Computed values

[GAM] Na2CsNbO4 (I-42m, #121): Voigt–Reuss–Hill shear modulus = 18.17 GPa, VRH-averaged elastic modulus E = 46.80 GPa, elastic stiffness c11 = 73.48 GPa, elastic stiffness c12 = 28.10 GPa, elastic stiffness c13 = 23.53 GPa
[DFT-PBEsol] Sr2HgO2Br2 (C2/m, #12): effective mass of electrons = 0.45 m0
[DFT-HSE06] B4NP2As (Pm, #6): volume per atom = 10.5 Å³/atom
[MS-PBEl] CdAlSbS (R3m): effective mass of electrons = 0.15 m0
[CHGNet 0.3.0 (machine-learned potential)] Sr2Bi2O7 (Imma, #74) (remark: without LO-TO splitting): ω_max(Γ) = 580 cm⁻¹
[optPBE-vdW] Sn3Ge2 (R3m): volume per atom = 31.7 Å³/atom
[DFT-PBEsol] ordered Cd0.75Zn0.25Se (P-4m2, #115) (remark: doubtful): total (electronic + ionic) dielectric constant = 12.4
[PET-MAD-S 1.6 (machine-learned potential)] HfNbAl4 (F-43m, #216): frequency of the lowest Γ-point optical mode (negative values denote imaginary frequencies) = 136.5 cm⁻¹
[DFT-PBEsol] In3Al2P3As2 (R3m, #160), at 3 GPa: volume per atom = 23.4 Å³/atom
[DFT-HSE06] BaSr3Mg2Sb2As2 (Cm, #8): longitudinal acoustic velocity (polycrystalline average) = 3.983 km/s, aggregate shear-wave velocity V_S = 2.315 km/s, elastic Debye temperature θ_D = 239.5 K
[MS2] RhIr7 (Fm-3m, #225): DOS near E_F (about ±0.2 eV) = 0.920 states/eV per atom
[DFT-PBEsol] ω-Ti, -1.2% uniaxial strain along [1-100]: frequency of the lowest Γ-point optical mode (negative values denote imaginary frequencies) = 136.6 cm⁻¹
[DFT-r2SCAN] ZrNbSn (I4/mmm, #139), +3% biaxial strain in the (110) plane, other dimensions held: frequency of the lowest Γ-point optical mode (negative values denote imaginary frequencies) = 81.44 cm⁻¹
[DFT (LDA)] MgLaPt2Al2 (P-3m1, #164): E_form = -0.95 eV/atom
[optB86b-vdW] Ga2SbS4 (I4/m, #87), +2.4% biaxial strain in the (001) plane (remark: doubtful: a missing or small moment may come from starting with too little spin, or none): DOS near E_F (about ±0.2 eV) = 0.685 states/eV per atom
[DFT-HSE06] KNaSr2Br6 (R3): a = 7.849 angstrom, unit cell dimension c = 20.85 angstrom, D_calc = 3.209 g/cm3, mean nearest-neighbor separation = 3.056 angstrom
[WC] La6Pb3O2 (I4/mmm, #139): DOS near E_F (about ±0.4 eV) = 0.586 states/eV per atom
[DFT (LDA)] Ba2Cu3P (Pmm2, #25): theoretical band gap = 0.00 eV
[r2SCAN+rVV10] FeC4O4 (Ibam, #72): theoretical band gap = 2.40 eV
[DFT-r2SCAN] AgSbF4 (P4/mmm, #123): effective mass of electrons = 0.50 m0
[DFT-PBEsol] Pd2Cu (I4/mmm, #139), on the lattice of Au2Cu: intrinsic resistivity at 300 K = 10.5 μΩ cm
[PET-OMAD-S+D3(BJ) (machine-learned potential)] AgCuCdGeSe2S2 (C2, #5): bulk elastic modulus = 70 GPa
[PET-OMAD-S (machine-learned potential)] rock-salt SnAs (Fm-3m), at 2 GPa (remark: without LO-TO splitting): ω_max(Γ) = 107 cm⁻¹
[DFT (LDA)] Rb2LiIrI4Br2 (C2/m, #12) (remark: doubtful: it includes the strain energy of another functional's geometry): E_form = -1.25 eV/atom